Calculated properties

crystal; theory; shortest interatomic distance to Te at the equilibrium adsorption site (lowest in energy) [Å]; perpendicular height over the clean surface's highest atom, in the most favorable site [Å]; Bader charge at the preferred adsorption site [e]; magnitude of the adatom's Hirshfeld magnetic moment (spin only) at the lowest-energy site [Bohr magnetons]
a single P adatom on monolayer MoTe2; r2SCAN+rVV10; 2.36; 2.24; -0.24; 0.81